First-principles data

compound & space group & system & functional & remark & result \\
\hline
hexagonal Ti₂AlRuN₄ & No. 187 & - & MS-PBEl & - & density of states within about 0.2 eV of the Fermi energy 0.342 states/eV per atom \\
B2 TiRu & No. 221 & [111] axis strained uniaxially by -0.75% & r2SCAN meta-GGA & - & density of states within about 0.2 eV of the Fermi energy 0.222 states/eV per atom; average v_F 7.474 10⁵ m/s; E_strained − E_unstrained 0.759 meV atom⁻¹; longitudinal stress in uniaxial tension (+) or compression (−) -1.882 GPa \\
cubic PdPt₃In₄ & No. 229 & uniaxial ε_[110] = +1.5%, ε_⊥ = 0 & HSE06 hybrid DFT & - & density of states within about 0.2 eV of the Fermi energy 0.294 states/eV per atom; E_strained − E_unstrained 2.576 meV atom⁻¹; longitudinal stress in uniaxial tension (+) or compression (−) 2.986 GPa \\
orthorhombic Sn₂Te₂Se & No. 36 & at the lattice parameters of Ge₂Te₂Se & DFT (PBEsol) & - & density of states within about 0.2 eV of the Fermi energy 0.369 states/eV per atom \\
Zr2MoSi2 & C2/m & - & vdW-DF3-opt1 & - & density of states within about 0.2 eV of the Fermi energy 0.524 states/eV per atom \\
Zr2Ru3Ni & R-3m & - & BEEF-vdW & - & density of states within about 0.2 eV of the Fermi energy 1.182 states/eV per atom \\
hexagonal La₃O & No. 182 & - & PBEsol+U & - & density of states within about 0.2 eV of the Fermi energy 1.188 states/eV per atom \\
hexagonal Mn₄GaC₂As & No. 187 & at a pressure of 1.5 GPa & DFT-LDA & - & density of states within about 0.2 eV of the Fermi energy 0.677 states/eV per atom; degree of spin polarisation around E_F -21.45 %; maximum local spin moment 1.660 μB \\
TiTaCo4Ir2 & Pmm2 & - & DFT (PBEsol) & - & density of states within about 0.2 eV of the Fermi energy 0.909 states/eV per atom; degree of spin polarisation around E_F -11.33 %; maximum local spin moment 0.499 μB; MAE (positive for easy axis) -0.013 meV atom⁻¹; magneto-crystalline anisotropy energy (MAE) per volume (positive values favour an easy axis) -0.163 MJ/m³; orbital moment of the most magnetic element 0.011 μB \\
cubic PuAl₃ & No. 221 & - & DFT-LDA & not the ground state & density of states within about 0.2 eV of the Fermi energy 1.967 states/eV per atom; average v_F 1.446 10⁵ m/s; degree of spin polarisation around E_F 70.67 %; VRH shear modulus G 66.78 GPa; Young's modulus (Voigt–Reuss–Hill average) 160.3 GPa; elastic modulus C11 164.3 GPa \\
orthorhombic Ni₃Rh₃Al₂ & No. 47 & - & r2SCAN meta-GGA & - & density of states within about 0.2 eV of the Fermi energy 0.632 states/eV per atom; degree of spin polarisation around E_F -39.73 %; maximum local spin moment 0.838 μB \\
orthorhombic Mn₂Mo₂Cr₃Ru & No. 47 & at a pressure of 6 GPa & WC & doubtful & density of states within about 0.2 eV of the Fermi energy 0.997 states/eV per atom; degree of spin polarisation around E_F 44.82 %; maximum local spin moment 2.715 μB \\
rhombohedral copper monosulfide & No. 160 & - & vdW-DF-cx & - & density of states within about 0.2 eV of the Fermi energy 0.776 states/eV per atom \\
tetragonal CsRbNbCl₄Br₂ & No. 119 & [001] axis strained uniaxially by -3% & r2SCAN-L & - & density of states within about 0.2 eV of the Fermi energy 1.276 states/eV per atom \\
monoclinic NbSn₂S₆ & No. 12 & - & LDA (VWN) & - & density of states within about 0.2 eV of the Fermi energy 0.224 states/eV per atom \\
In2NSb & R3m & - & vdW-DF-cx & - & density of states within about 0.2 eV of the Fermi energy 0.359 states/eV per atom; average v_F 4.818 10⁵ m/s \\
rhombohedral Ti₂V₂C₃ & No. 160 & biaxially strained by -2% in the (0001) plane & r2SCAN meta-GGA & - & density of states within about 0.2 eV of the Fermi energy 0.415 states/eV per atom; E_strained − E_unstrained 12.89 meV atom⁻¹; direction-averaged in-plane stress σ_ip (positive for tension) -10.05 GPa \\
tetragonal PtNiAl₂ & No. 123 & - & SCAN & - & density of states within about 0.2 eV of the Fermi energy 0.367 states/eV per atom; average v_F 7.817 10⁵ m/s \\
NbPt & Pmma & +2.4% shear strain between [010] and [001] & r2SCAN meta-GGA & - & density of states within about 0.2 eV of the Fermi energy 0.835 states/eV per atom; average v_F 4.148 10⁵ m/s; E_strained − E_unstrained 2.007 meV atom⁻¹; shear stress 1.638 GPa \\
orthorhombic TaRh₂ & No. 65 & biaxially strained by +0.75% in the (100) plane & DFT (PBEsol) & - & density of states within about 0.2 eV of the Fermi energy 0.521 states/eV per atom; E_strained − E_unstrained 1.843 meV atom⁻¹; direction-averaged in-plane stress σ_ip (positive for tension) 2.734 GPa \\
orthorhombic Ti₂TaCo & No. 40 & - & r2SCAN meta-GGA & - & density of states within about 0.2 eV of the Fermi energy 1.104 states/eV per atom \\
rhombohedral Pt₂Au₃ & No. 166 & at a pressure of 8 GPa & WC & - & density of states within about 0.2 eV of the Fermi energy 0.446 states/eV per atom \\
TiPt5P & P4/mmm & - & OFR2 & - & density of states within about 0.2 eV of the Fermi energy 0.594 states/eV per atom \\
monoclinic Ta₃Cu₂Al₄ & No. 12 & - & DFT (PBEsol) & - & density of states within about 0.2 eV of the Fermi energy 0.633 states/eV per atom \\